DFT results

With r2SCAN on r2SCAN+rVV10 geometries, we obtain for a surface Al atom (bonded to 5 O, and to O of the adsorbate; 2.1 Å below the adsorbate-free surface's top heavy atom) beside intact adsorbed CoCp(CO)2 on amorphous Al$_{2}$O$_{3}$ surface with OH at an areal density of 7.2 nm⁻² (coverage 0.90 per nm²) (remark: one small patch, and a learned potential made the glass; the surface is metastable, as it has a lower form) a Bader charge of Al (ground state) of 2.52 e and a Bader charge of Al (with the core hole, counting its charge) of 2.96 e.
Calculations on interstitial C in wurtzite AlN (P63mc) (charge +4, atom: Al with 4 N at 1.79 to 1.96 Å and 1 C at 2.20 Å, 2.2 Å from the defect) with r2SCAN yield a Bader charge of Al (ground state) of 2.39 e and a change in the Bader charge of Al (from the perfect crystal) of -0.01 e.